Calculated properties

- GaAl2N2P (#156), Mg at the Al position (site 3 of 4), substituted fraction x = 1/16: r2SCAN+SOC electronic DOS in a window of about ±0.4 eV centered on the Fermi energy 0.051 states/eV per atom